First-principles data

LiIr4Al3 (I4/mmm), (112) surface by DFT-r2SCAN -> work function φ 4.34 eV
Sc2Hf3N4 (P-3m1), (10-13) surface by DFT-r2SCAN -> work function φ 2.90 eV
Ni6CuAl (P4/mmm), (112) surface by DFT-r2SCAN -> work function φ 4.89 eV
β-Nb2N(10-10) surface (P-31m, No. 162) by DFT-r2SCAN -> work function φ 3.25 eV